DFT results

| compound | space group | system | functional | remark | result |
|---|---|---|---|---|---|
| AgCu3(110) slab | #123 | 5.7 Å film | DFT (r2SCAN) | - | avg. NN distance rNN 2.504 Å; separation of the film's two opposite outermost atomic planes 4.062 Å; minimum nearest-neighbour distance 2.395 Å |
| RuPt | P4/mmm | (110) surface, 7.6 Å film | DFT (r2SCAN) | - | avg. NN distance rNN 2.606 Å; separation of the film's two opposite outermost atomic planes 5.724 Å; minimum nearest-neighbour distance 2.553 Å |
| MnFe8(110) slab | #139 | 5.9 Å film | DFT-PBEsol | - | avg. NN distance rNN 2.393 Å; separation of the film's two opposite outermost atomic planes 3.937 Å; minimum nearest-neighbour distance 2.362 Å |
| Sr2TaN3 | C2/c | (001) surface, 18.7 Å film | hybrid DFT (HSE06) | - | avg. NN distance rNN 2.130 Å; separation of the film's two opposite outermost atomic planes 17.56 Å; minimum nearest-neighbour distance 1.864 Å |
| kermesite (Sb2OS2) | - | sheet, 2 layers | r²SCAN+D3(BJ) | - | avg. NN distance rNN 2.281 Å; out-of-plane distance between the outermost atoms 8.758 Å; average spacing between neighboring layers 5.371 Å |
| Ta6Nb | - | (100) film, about 10 Å thick ({210} on the underlying cubic axes), with Zr for the outermost Ta | DFT-PBEsol | - | avg. NN distance rNN 2.781 Å; out-of-plane distance between the outermost atoms 9.335 Å; distance from a substituent to the closest unsubstituted atom of the slab 2.774 Å |
| BaSrSi | F-43m | (110) surface, 5.5 Å film | DFT (r2SCAN) | - | avg. NN distance rNN 3.132 Å; separation of the film's two opposite outermost atomic planes 3.213 Å; minimum nearest-neighbour distance 3.064 Å |
| PdAu2Zn6 | C2/m | (100) surface, 8.3 Å film | DFT (r2SCAN) | - | avg. NN distance rNN 2.588 Å; separation of the film's two opposite outermost atomic planes 6.807 Å; minimum nearest-neighbour distance 2.566 Å |
| SrGeV2O8(100) slab | #12 | 4.2 Å film | hybrid DFT (HSE06) | - | avg. NN distance rNN 1.756 Å; separation of the film's two opposite outermost atomic planes 2.819 Å; minimum nearest-neighbour distance 1.604 Å |
| Mg2Co3Ga(10-10) slab | #194 | 4.2 Å film | DFT-PBEsol | - | avg. NN distance rNN 2.389 Å; separation of the film's two opposite outermost atomic planes 3.013 Å; minimum nearest-neighbour distance 2.176 Å |
| Mg3Y2Au4 | - | (10-10) film, about 8 Å thick (on the ordered crystal's own axes), with Pd for the outermost Au | DFT-PBEsol | - | avg. NN distance rNN 2.728 Å; out-of-plane distance between the outermost atoms 6.548 Å; distance from a substituent to the closest unsubstituted atom of the slab 2.614 Å |
| Ru2Rh2NiAl5 | P4mm | (110) surface, 6.3 Å film | DFT (r2SCAN) | - | avg. NN distance rNN 2.514 Å; separation of the film's two opposite outermost atomic planes 4.242 Å; minimum nearest-neighbour distance 2.391 Å |
| Au2Al(100) slab | #62 | 13.6 Å film | DFT-PBEsol | - | avg. NN distance rNN 2.599 Å; separation of the film's two opposite outermost atomic planes 11.81 Å; minimum nearest-neighbour distance 2.516 Å |
| Ga3Al2P2Sb3(010) slab | #8 | 4.1 Å film | DFT (r2SCAN) | - | avg. NN distance rNN 2.392 Å; separation of the film's two opposite outermost atomic planes 3.020 Å; minimum nearest-neighbour distance 2.284 Å |
| Ta4FePt(101) slab | #124 | 5.9 Å film | DFT (r2SCAN) | - | avg. NN distance rNN 2.502 Å; separation of the film's two opposite outermost atomic planes 4.344 Å; minimum nearest-neighbour distance 2.315 Å |
| ZrNi2Al5(100) slab | #139 | 8.0 Å film | DFT (r2SCAN) | - | avg. NN distance rNN 2.485 Å; separation of the film's two opposite outermost atomic planes 6.109 Å; minimum nearest-neighbour distance 2.310 Å |
| Hf2Rh2Au(100) slab | #127 | 11.0 Å film | DFT-PBEsol | - | avg. NN distance rNN 2.687 Å; separation of the film's two opposite outermost atomic planes 10.02 Å; minimum nearest-neighbour distance 2.604 Å |
| FrAuSe(100) slab | #63 | 3.6 Å film | hybrid DFT (HSE06) | - | avg. NN distance rNN 2.807 Å; separation of the film's two opposite outermost atomic planes 0.000 Å; minimum nearest-neighbour distance 2.451 Å |
| Pb4S3Se(100) slab | #59 | 8.4 Å film | DFT (r2SCAN) | - | avg. NN distance rNN 2.746 Å; separation of the film's two opposite outermost atomic planes 6.546 Å; minimum nearest-neighbour distance 2.725 Å |
| TiMn2Ga3 | - | (100) film, about 8 Å thick ({110} on the underlying tetragonal axes), with Zn for the outermost Ga | DFT-PBEsol | doubtful | avg. NN distance rNN 2.611 Å; out-of-plane distance between the outermost atoms 5.789 Å; distance from a substituent to the closest unsubstituted atom of the slab 2.608 Å |
| KClF2(11-20) slab | #166 | 13.0 Å film | hybrid DFT (HSE06) | - | avg. NN distance rNN 2.047 Å; separation of the film's two opposite outermost atomic planes 10.78 Å; minimum nearest-neighbour distance 1.846 Å |
| LuFe2Si2 | I4/mmm | (100) surface, 5.8 Å film | DFT-PBEsol | - | avg. NN distance rNN 2.362 Å; separation of the film's two opposite outermost atomic planes 3.989 Å; minimum nearest-neighbour distance 2.187 Å |
| MgRh2(10-10) slab | #194 | 8.8 Å film | DFT (r2SCAN) | - | avg. NN distance rNN 2.619 Å; separation of the film's two opposite outermost atomic planes 7.494 Å; minimum nearest-neighbour distance 2.432 Å |
| YCuIn(10-10) slab | #189 | 12.9 Å film | DFT (r2SCAN) | - | avg. NN distance rNN 2.800 Å; separation of the film's two opposite outermost atomic planes 11.39 Å; minimum nearest-neighbour distance 2.716 Å |